Cu2Au2TiO4 in P21/m was studied in r2SCAN+U, where its E$_f$ equals -1.4 eV per atom.